Computed values

C7H5BF2O3 (P21/c) by r2SCAN+rVV10 → average QTAIM charge of C 0.22 e, average QTAIM charge of H 0.32 e, average QTAIM charge of B 2.31 e, average QTAIM charge of O -1.36 e, average QTAIM charge of F -0.68 e